Computed values

Formula, Symmetry, System, Functional, Remark, Ta 4f core-level binding energy shift relative to substitutional Ta on the Hf site in charge state +1 [eV]
Hf1 O4 Zr1, Pc, "Sc_Hf–Ta_Hf center, polar orthorhombic phase, Hf and Zr in alternate (001) planes, charge 0, atom: Ta with 7 O at 1.94 to 2.21 Å, part of the defect", HSE06 ΔSCF on r2SCAN geometries, "such values missed their lab check, which had only other elements; the frozen core may make Ta's shifts 10 to 20% too large", -0.20